formula  space group  case  functional  remark  result
n = 2 Ruddlesden–Popper Ti2Sr3O7  -  In-on-Ti substitution (InTi), on 1 of 8 sublattice sites  r2SCAN  -  cell spin magnetic moment 0.993 μ_B; maximum local spin moment 0.112 μ_B
Rb2KAt3  P-3m1  -  PET-MAD-S 1.6 (machine-learned potential)  without LO-TO splitting  ω_max(Γ) 105 cm⁻¹
SnV2ZrSe8  C2, No. 5  -  r2SCAN  doubtful: it includes the strain energy of another functional's geometry  ΔHf -0.8 eV atom⁻¹
Fe5Ni  C2/m  -  PBEsol+SOC  not the ground state  calculated band-gap energy 0.0 eV
Pd4P  I41/a  (001) surface, 11.1 Å film  PBEsol  -  electron work function 4.6 eV
Hg3Zn5Mg2S6Se4  C2, No. 5  -  r2SCAN  -  electron effective mass m* 0.15 m_e
AlCoAg2F7  Imma, No. 74  Cl-on-F substitution (ClF) (next to 2 Co), on 1 of 28 sublattice sites  HISS  -  calculated widest gap in the density of states around EF 4.464 eV; calculated highest occupied to lowest unoccupied eigenvalue gap 4.464 eV; cell spin magnetic moment 12 μ_B; maximum local spin moment 2.760 μ_B
Ni2Pd4Ge2Si  Amm2, No. 38  (010) face, 21.7 Å thin film  r2SCAN  -  mean nearest-neighbor separation 2.403 Å; distance between the top and bottom atomic planes of the slab 20.38 Å; shortest interatomic distance 2.283 Å
NbRu5  Cmmm  (100) surface, 7.6 Å film  vdW-DF3-opt1  -  electron work function 4.8 eV
Mg2Sc3Ni2  Cmmm  -  PET-OMat-S (machine-learned potential)  without LO-TO splitting  ω_max(Γ) 252 cm⁻¹
Mn2As  F-43m, No. 216  (110) face, 5.8 Å thin film  mBEEF  doubtful: the cells may be in different spin or electronic states, so their differences needn't come from the stated change  magnetic moment 1.5 μ_B/atom
AlZn3Sr3  P-1, No. 2  neutral Zn vacancy (VZn) (next to 2 Zn), 28-atom simulation cell  HSE12  -  density of states within about 0.4 eV of the Fermi energy 0.531 states/eV per atom